ZrCuGeSi in P4/nmm by r²SCAN -> net magnetic moment 0.00 μB per atom